First-principles data

SiO2(101) (α-cristobalite, 4.9 single silanols/nm²), band of the rock of CH3 bonded to C (mixed with the C-C stretch of CH3 bonded to C; 2 modes per cell) at the reacting site before the step O-Ru(EtCp)* + N2H4 → O-Ru(NHNH2)* + EtCpH (earlier: Ru(EtCp)(dmpd) binds at O-H and loses dmpd as Hdmpd; dmpd = 2,4-dimethylpentadienyl), cell area 1.6 nm² | DFT (PBEsol) (remark: not checked against measurements; another conformer than in r2SCAN+rVV10; rough, from few k-points) | infrared intensity (per cell, summed over both in-plane directions): 2.5 km/mol